First-principles data

When a Ga atom (neighbours O at 1.81, 1.83 and 1.89 Å; H at 1.65 Å; nearest metal Zn at 3.04 Å; 1.65 Å from the defect) at an O vacancy holding one H (charge +1; as H on metal; the missing O was bonded to 2 In and 1 Ga; nearest metals Ga at 1.9 Å, In at 2.0 Å, In at 2.4 Å, Ga at 3.3 Å and Zn at 3.4 Å) in amorphous phase of InGaZnO$_{4}$ (3 K/ps quench) is calculated with LAK on r²SCAN geometries (remark: such values missed their lab check; a learned potential made the glass), the quadrupole coupling C_Q of ⁷¹Ga is -13.6 MHz and the field-gradient asymmetry η is 0.50.
We ran r2SCAN meta-GGA on a Ga atom (bonded to 4 O; 3.58 Å from the defect) at an O vacancy holding one H (charge +1; as H on metal; the missing O was bonded to 4 Ga; nearest metals Ga at 1.8 Å, Ga at 2.1 Å, Ga at 2.2 Å, Ga at 2.3 Å and Ga at 3.4 Å) in am-Ga$_{2}$O$_{3}$ (remark: such values missed their lab check; a learned potential made the glass) and found that its quadrupole coupling C_Q of ⁷¹Ga is -19.5 MHz and its field-gradient asymmetry η is 0.53.